| Formula | Space group | Case | expt. | Theory | Ionization potential [eV] |
|---|---|---|---|---|---|
| (11-20)-oriented wurtzite SiC surface | - | terminated by SiC over SiC, from the bulk band edges | SiC (phase not stated): ionisation energy = 6.5 eV (approximate value) | r2SCAN meta-GGA | 5.9 |
| β-CrPO4 | Cmcm | (001) surface, ending in half a plane of Cr over O, from the bulk band edges | - | HSE06 hybrid DFT | 6.8 |
| (110)-oriented CsBeAsO<sub>4</sub> surface | Pna2<sub>1</sub>, no. 33 | terminated by half a layer of O over 2 Cs, from the bulk band edges | - | HSE06 hybrid DFT | 7.2 |
| (001)-oriented Cu<sub>2</sub>SO<sub>4</sub> surface | Fddd, no. 70 | terminated by CuO<sub>2</sub> over S, from the bulk band edges | - | r2SCAN+rVV10 | 5.1 |